First-principles data

Calculations on the (21-30) surface of YRh5 (P6/mmm) with DFT-r2SCAN yield a work function of 4.08 eV.

Calculations on Y₄Ge₃ (I4̄3d, #220) with DFT-r2SCAN yield a theoretical band gap of 0.00 eV.

Calculations on Ge₃As₂P (C2/m, #12) with perturbation theory (r²SCAN) yield an electronic permittivity, as AMSET was given it of 12.2.

Calculations on In3SbTe2 (I4/mmm) with r²SCAN+rVV10 yield a magnetic moment of 0.00 μB/atom.

With strained cells' levels (r²SCAN, without spin-orbit coupling), we obtain for YNbNi₂Sn₂ (R3m, #160) a holes' deformation potential of 2.4 eV.

Calculations on TiTcB₂ (Pnma, #62) with DFT-r2SCAN yield a bulk modulus of 256 GPa.

With DFT-r2SCAN, we obtain for Y3Sc2Ga3O12 (Ia-3d) a theoretical Kane energy of the transition across the least direct gap of 4.23 eV.

With Boltzmann equation in r²SCAN, we obtain for MgCdS₂ (P4̄m2, #115) a share of the lattice thermal conductivity that is tunnelling between modes at 300 K by the Boltzmann equation in r2SCAN of 0.83 %, a ratio of the best direction's lattice thermal conductivity to the worst's at 300 K by the Boltzmann equation in r2SCAN of 1.35, a lattice thermal conductivity in its worst direction at 300 K by the Boltzmann equation in r2SCAN of 9.76 W/(m K), a mean width of the phonons, as a share of their frequency, at 300 K by the Boltzmann equation in r2SCAN of 1.35 %, a mean lattice thermal conductivity at 300 K by the Boltzmann equation in r2SCAN of 12.01 W/(m K) and a mean lattice thermal conductivity in r2SCAN at 300 K in grains of 20 nm of 3.3 W/(m K).

Calculations on Cs2Li2TiO4 (P-1) with r²SCAN+rVV10 yield a density of 4.34 g/cm³, an energy above competing phases of -17 meV/atom and a cohesive energy of 4.82 eV/atom.

Calculations on Ag₃SbO₄ (P4₁, #76) with DFT-r2SCAN yield a magnetic moment of 0.00 μB/atom.

Calculations on the (001) Ag₂HgGeSe₃S surface (P1, #1) with DFT-r2SCAN (remark: may be polar) yield a surface energy of 0.32 J/m2.

With r²SCAN+U, we obtain for YMg30NiO32 (P4/mmm) a bulk modulus of 164 GPa.

With DFT-r2SCAN, we obtain for chalcopyrite AgAlTe₂ a lattice thermal conductivity in its best direction at 300 K by the Boltzmann equation in r2SCAN of 1.66 W/(m K).

With DFT-r2SCAN, we obtain for Be₂GeSiAs₄ (I4̄, #82) a lattice thermal conductivity in its best direction at 300 K by the Boltzmann equation in r2SCAN of 59.26 W/(m K) and a rise in the lattice thermal conductivity in r2SCAN at 300 K with one isotope of each element of 5.4 %.

Calculations on BaGe2O5 (Cmce) with AMSET without the carriers' screening of phonons (r²SCAN's bands fitted to HSE06's, with spin-orbit coupling) yield a share of polar phonons in the pure crystal's scattering of holes at 600 K of 96 %, a ratio of the best axis's peak power factor with holes at 600 K by AMSET to the worst axis's at that doping of 175.6, a peak power factor with holes at 600 K by AMSET along the best axis of 2.8 μW/(cm K²), a conductivity with 10¹⁹ holes per cm³ at 600 K by AMSET of 1 S/cm and a mobility with 10¹⁹ holes per cm³ at 600 K by AMSET of 1 cm²/(V s).

With DFT-r2SCAN, we obtain for Gd₂ZrO₅ (C2/c, #15) a largest atomic moment of 6.83 μB, a magnetisation of 0.00 T and a lead of parallel spins over the best other order of -2 meV per magnetic atom.